Simulation summary

1. triclinic Sr18Ni13O42 (P1): r2SCAN+U energy separation to the next valence band of the same spin 0.01 eV, energy separation between the spin-up and spin-down valence-band maxima 0.01 eV
2. trigonal Ag7Al2 (P-3m1): DFT (r2SCAN) volume 16.8 Å3/atom
3. triclinic C6H16O4SSn (P-1): r2SCAN+rVV10 rigidity modulus 5.5 GPa, Young's modulus 14.3 GPa, Poisson's ratio 0.30, mass per unit volume 1.94 g/cm3, bulk modulus of elasticity 11.4 GPa, Ranganathan–Ostoja-Starzewski anisotropy index 2.9
4. orthorhombic ScNiB2 (Pnma): DFT (r2SCAN) volume 10.3 Å3/atom
5. rhombohedral Ac3CmZr4O14 (R-3m): DFT (r2SCAN) effective hole mass parallel to the ab plane 7.0 m0, hole effective mass along c 39 m0
6. C4H14O6P2Sn (P21/c): r2SCAN+rVV10 average Bader volume of Sn 12.4 Å^3, average Bader volume of H 6.9 Å^3, average Bader volume of C 10.7 Å^3, average Bader volume of P 3.8 Å^3, average Bader volume of O 16.2 Å^3
7. cubic CaGaF6 (Fm-3m): DFT (r2SCAN) intensity reflection coefficient at 450 nm 4 %, intensity reflection coefficient at 550 nm 1 %, intensity reflection coefficient at 633 nm 0.0 %, intensity reflection coefficient at 650 nm 0.0 %
8. rhombohedral K3Sm3NpS8 (R-3m): r2SCAN+rVV10 energy separation to the next valence band of the same spin 0.03 eV
9. PrFe2Ge2 (I4/mmm): DFT (r2SCAN) real part of the relative permittivity at 633 nm 0.73, imaginary relative permittivity (2nk) at 633 nm 14
10. A-site-ordered perovskite HoCu3Mn4O12: r2SCAN+U local magnetic moment on Cu excluding 4f moments -0.64 Bohr magnetons, local magnetic moment on Mn excluding 4f moments 2.87 Bohr magnetons, local magnetic moment on O excluding 4f moments -0.10 Bohr magnetons
11. orthorhombic CsSr2Cl5 (Immm): r2SCAN+rVV10 formation energy per atom -2.78 eV/atom
12. monoclinic K2TiOSe2 (C2/m): r2SCAN+rVV10 average Bader volume of K 22.8 Å^3, average Bader volume of Ti 10.2 Å^3, average Bader volume of O 21.4 Å^3, average Bader volume of Se 46.0 Å^3
13. triclinic C30H32N2O2S2Si2 (P-1): r2SCAN+rVV10 E_above_hull 285 meV per atom, cohesion energy 4.87 eV/atom, mass per unit volume 1.31 g/cm3
14. Y4BiAs2Se (P2/m): r2SCAN+rVV10 electronic density of states at the Fermi level N(EF) 0.24 per eV per atom
15. monoclinic Cs2ReI4Br2 (C2/m): r2SCAN+rVV10 E_above_hull 40 meV per atom, cohesion energy 3.02 eV/atom, mass per unit volume 5.30 g/cm3, energy of formation including the spin-orbit interaction -0.968 eV/atom
16. tetragonal ScMg14Zn (P4/mmm): DFT (r2SCAN) real part of the relative permittivity at 633 nm -28, imaginary relative permittivity (2nk) at 633 nm 15